Computed values

Formula, Space group, Functional, Formation energy [eV per atom], measured
ScCoPdIn, F-43m, GGA-PBEsol, -0.52, -
Cu3AsS4, P-43m, r²SCAN, -0.29, "Cu3AsS4 (phase not stated): formation enthalpy = -172.2 kJ/mol (298 K, EMF)"